Simulation summary

PBEsol predicts that pretulite (scandium phosphate) (+0.5% biaxial strain in the (001) plane) has a low-frequency dielectric constant of 11.5. PBE+D3(BJ) gives SmSI-type hafnium nitride chloride (+2.4% biaxial strain in the (0001) plane, other dimensions held) a low-frequency dielectric constant of 11.1. r2SCAN predicts that MgZnO2 (C2/m) (+1% uniaxial strain along [010]) has a low-frequency dielectric constant of 16.0. PBE gives AlSc2N3 (R3) a low-frequency dielectric constant of 16.7. PBEsol gives 4H-silicon carbide (P63mc) (-3.6% biaxial strain in the (0001) plane) a low-frequency dielectric constant of 10.4. Experiment gives unstrained SiC (4H, P63mc) a static permittivity of 9.66 (300 K). PBEsol predicts that silica (SiO2) (I41/amd) has a low-frequency dielectric constant of 8.9. Experimentally, SiO2 (amorphous, fused silica) has a static permittivity of 3.78. PBEsol predicts that LuYSi2O7 (C2) has a low-frequency dielectric constant of 9.0. PBE predicts that wurtzite GaP (P63mc) (remark: doubtful) has a low-frequency dielectric constant of 12.5. In experiments on GaP (F-43m), the static permittivity is 11.2 (300 K).